{"compound": "RhCrO₄", "space_group": "I4₁md, tetragonal", "method": "r²SCAN+U", "average Bader volume per Cr atom [Å3]": 7.0, "average Bader volume per Rh atom [Å3]": 10.5, "average Bader volume per O atom [Å3]": 10.6}
{"compound": "C₁₆H₆O₁₀Ti₂", "space_group": "I4₁22, tetragonal", "method": "r²SCAN+rVV10", "average Bader volume per Ti atom [Å3]": 7.0, "average Bader volume per H atom [Å3]": 6.3, "average Bader volume per C atom [Å3]": 9.4, "average Bader volume per O atom [Å3]": 15.9}
{"compound": "Sc₂Ba₂Ge₂O", "space_group": "I4/mmm, tetragonal", "method": "r²SCAN+rVV10", "average net Bader charge per Ba atom [e]": 1.16, "average net Bader charge per Sc atom [e]": 1.62, "average net Bader charge per Ge atom [e]": -2.04, "average net Bader charge per O atom [e]": -1.49}
{"compound": "PtPd₆Ge₂", "space_group": "R3̄m, rhombohedral", "method": "r2SCAN meta-GGA", "enthalpy of formation [eV atom⁻¹]": -0.32}
{"compound": "Pd₂YP₂", "space_group": "P4/nmm, tetragonal", "method": "r2SCAN meta-GGA", "ε_2^inter(3 eV)": 12, "ε_2^inter(5 eV)": 6.6}
{"compound": "PtGd₂", "space_group": "Pnma, orthorhombic", "method": "r2SCAN meta-GGA", "density of electronic states at ε_F [per eV per atom]": 0.85}
{"compound": "AuNi₂Sc₂", "space_group": "P4/mbm, tetragonal", "method": "r2SCAN meta-GGA", "enthalpy of formation [eV atom⁻¹]": -0.58}
{"compound": "MgMn2S4", "space_group": "P2/m", "method": "r2SCAN meta-GGA", "hole effective mass along a direction 21° from [101] [mₑ]": 0.84, "m_h* along b [mₑ]": 1.1, "hole band mass in a direction inclined at 22° to [100] [mₑ]": 2.5}
{"compound": "IrBa₃TlO₆", "space_group": "R3̄c, rhombohedral", "method": "r²SCAN+SOC", "energy separation of the spin-split valence bands [meV]": 0.00, "VB spin-splitting coefficient α [eV Å]": 0.00, "CB spin splitting [meV]": 0.00, "spin-splitting parameter α of the conduction band [eV Å]": 0.00}
{"compound": "V₂RbBr₆", "space_group": "C2/m, monoclinic", "method": "r²SCAN+U+rVV10", "elastic constant C44 [GPa]": 8.2, "elastic constant C55 [GPa]": 8.6, "elastic constant C66 [GPa]": 12.4, "elastic constant C15 [GPa]": 4.7, "elastic constant C25 [GPa]": -3.9, "elastic constant C35 [GPa]": -0.4}
{"compound": "GaBiTe", "space_group": "Pm, monoclinic", "method": "r²SCAN+rVV10", "enthalpy of formation [eV atom⁻¹]": -0.23}
{"compound": "CuSr₂LiN₂", "space_group": "P4₂/mnm, tetragonal", "method": "HSE06 hybrid DFT", "computed E_g [eV]": 1.32}
{"compound": "Na2Ru3O8", "space_group": "C2/m", "method": "r2SCAN meta-GGA", "m*_DOS (electrons) [mₑ]": 11, "CB effective density of states at 300 K [cm^-3]": 9.8e+20, "energy difference from the first conduction band to the next with the same spin [eV]": 0.00, "hole effective mass m_p* [mₑ]": 2.1, "valence-band density-of-states effective mass [mₑ]": 2.6, "N_V (300 K) [cm^-3]": 1.1e+20}
{"compound": "ULiBr₄", "space_group": "C2/m, monoclinic", "method": "r²SCAN+rVV10 shifted to the HSE06 gap", "refractive index n at 28° from [100] (λ = 589 nm)": 1.96, "refractive index (589 nm, 18° from c)": 1.99, "index of refraction for b-polarized light (589 nm)": 2.14}
{"compound": "Cu3AuZn6", "space_group": "P21/m", "method": "r2SCAN meta-GGA", "average Bader volume per Cu atom [Å3]": 12.9, "average Bader volume per Au atom [Å3]": 19.4, "average Bader volume per Zn atom [Å3]": 12.7}
{"compound": "Pt₆VMg", "space_group": "P4/mmm, tetragonal", "method": "r2SCAN meta-GGA", "net spin moment [Bohr magnetons per atom]": 0.00}